Within r2SCAN+rVV10 on rev-vdW-DF2 geometries, an ordered monolayer of the phosphonic acid C7H9O3P (R-PO(OH)2 → RPO3H* + ½ H2, R = benzyl) on (111) face of bare platinum (areal density 5 nm⁻², 2-molecule supercell) (remark: not checked against measurements) is found to have a reaction energy per molecule (from the uncoated surface and the gas, negative if favourable) of -1.15 eV and a work function of the uncoated surface of 5.83 eV.